With HISS, we obtain for the (001) surface of FeCo4Ni8 (C2/m) (10.1 Å film) (remark: doubtful: the cells may be in different spin or electronic states, so their differences needn't come from the stated change) a magnetic moment of 1.40 μB/atom. Calculations on Fe₃N₂ (Pnma, no. 62) with MGGAC yield a magnetic moment of 1.73 μB/atom. With HSE06 hybrid DFT, we obtain for Ni₂Pt₃Co₃(010) (Immm, no. 71) (9.3 Å film) (remark: doubtful: the cells may be in different spin or electronic states, so their differences needn't come from the stated change) a magnetic moment of 1.17 μB/atom. Calculations on Sn₃V₂S₁₀ (C2/m, no. 12) with HSE06+D3(BJ) yield a magnetic moment of 0.13 μB/atom.